Computed values

According to r²SCAN+rVV10, a loss peak (mostly the O-H stretch of hydrogen-bonded OH bonded to Si; the higher in wavenumber of 2 such) in the infrared difference spectrum (after less before, reacting groups only, field normal to the surface, 20 cm-1 line width) of the step O-H* + O-Hf(C5H5)(NMe2)2* → (O)2Hf(C5H5)(NMe2)* + HNMe2 (earlier: HfCp(NMe2)3 binds at O-H and loses NMe2 as HNMe2) on OH-terminated amorphous SiO<sub>2</sub> (4.1 OH nm⁻²) (cell area 1.5 nm²) (remark: not checked against measurements; one small patch, and a learned potential made the glass; the product may have lower forms) has an infrared intensity lost (per cell, as that of one line of the same height) of 37 km/mol.